DFT results

| compound | symmetry | system | functional | result |
|---|---|---|---|---|
| trigonal Ti6CN5 | P-3m1, #164 | substitutional P impurity at the N site (site 3 of 3), 1 of 20 replaced | GAM | DOS within ~0.4 eV of EF 0.398 states/eV per atom |
| trigonal Mg3Cu8In | P3m1, #156 | substitutional Sn impurity at the Mg site (next to 12 Cu, 1 In and 3 Mg), 1 of 9 replaced | BEEF-vdW | DOS within ~0.4 eV of EF 0.342 states/eV per atom |
| rhombohedral Ag3Cu4 | R3, #146 | substitutional Li impurity at the Cu site (site 1 of 2), x_Li = 25% | r2SCAN | DOS within ~0.4 eV of EF 0.264 states/eV per atom |
| Mg2PdBi | P4/mmm | - | MS1 | DOS within ~0.4 eV of EF 0.357 states/eV per atom |
| La2RhPtP2 | P3m1 | neutral Rh-on-P antisite (next to 3 Rh), 54-atom cell | HSE06 | DOS within ~0.4 eV of EF 0.307 states/eV per atom |
| rhombohedral PtTe | R-3m, #166 | - | r2SCAN-L | DOS within ~0.4 eV of EF 0.464 states/eV per atom |
| triclinic Pt3AgAuCu2 | P1, #1 | - | HSE06 | DOS within ~0.4 eV of EF 0.359 states/eV per atom |
| monoclinic ordered Sn0.4Si0.2Ge0.4 | Cm, #8 | - | r2SCAN+rVV10 | DOS within ~0.4 eV of EF 0.061 states/eV per atom |
| tetragonal Sr2RhPtN | P4/mmm, #123 | substitutional C impurity at the N site, 1 of 6 replaced | r2SCAN | DOS within ~0.4 eV of EF 0.391 states/eV per atom |
| orthorhombic MnAu3Cu4 | Pmma, #51 | substitutional Fe impurity at the Mn site, 1 of 4 replaced | r2SCAN+rVV10 | DOS within ~0.4 eV of EF 0.352 states/eV per atom; degree of spin polarisation around EF -19.94 %; net spin magnetic moment per cell 16.32 μ_B; largest local magnetic moment (spin contribution) 4.215 μ_B |
| A15 Cr3Ir | - | substitutional Bi impurity at the Ir site, 1 of 8 replaced | r2SCAN+rVV10+SOC | DOS within ~0.4 eV of EF 1.191 states/eV per atom |
| orthorhombic ordered MnGa0.25Al0.75 | Pmmm, #47 | neutral Mn-site vacancy (next to 8 Al and 4 Mn), 32-atom host supercell | HSE06 | DOS within ~0.4 eV of EF 0.362 states/eV per atom; degree of spin polarisation around EF -35.74 %; net spin magnetic moment per cell 51.94 μ_B; largest local magnetic moment (spin contribution) 3.840 μ_B |